DFT results

Cs2Ge2IBr5 in Pm, no. 6 was studied in DFT-HSE06, where its theoretical energy gap equals 1.3 eV.
Within DD-r²SCANH with spin-orbit coupling, GaLu3O6 in Cmc21, no. 36 is found to have a theoretical energy gap of 6.2 eV.